DFT results

Within r2SCAN, the (001) surface of monoclinic Co5 Ni2 (space group C2/m, No. 12) (16.2 Å slab) is found to have a surface energy of 2.66 J/m^2.
The (001) surface of orthorhombic Pb1 Te2 (space group Pnnm, No. 58) (11.8 Å slab) was studied in PBEsol, where its CBM depth below vacuum equals 4.22 eV.
Within rMS-RPBEl, cubic Ca1 O4 Rh3 (space group Pm$\bar{3}$n, No. 223) is found to have an electronic density of states near the Fermi level (within about 0.4 eV) of 0.844 states/eV per atom.
Within PET-OMAD-S (machine-learned potential), a neutral Ta vacancy (V$_{Ta}$) in tetragonal Pt1 Ru1 Ta2 (space group I4/mmm, No. 139) (relative to the pure elements, supercell of 32 atoms) is found to have a formation enthalpy of 2.46 eV.
orthorhombic Al1 As3 Ga1 In2 P1 (space group Fmm2, No. 42) was studied in r2SCAN, where its electron effective mass equals 0.07 m_e.
Within r2SCAN, a Cd-for-Si substitution (Cd$_{Si}$) in trigonal diiron silicide (space group P$\bar{3}$m1, No. 164) (substitution level 1/12) (remark: doubtful) is found to have a substitution energy of 2.80 eV.
Within r2SCAN, Ti5WZn2 (space group I4/mmm) is found to have a unit-cell parameter a of 4.495 angstrom, a cell parameter along the c axis of 12.64 angstrom, a calculated density of 7.201 g/cm^3, an avg. NN distance r$_{NN}$ of 2.744 angstrom and a minimum interatomic distance of 2.742 angstrom.
Zr2Cu2P3 (space group P-1) was studied in r2SCAN+SOC, where its electronic density of states near the Fermi level (within about 0.4 eV) equals 0.342 states/eV per atom.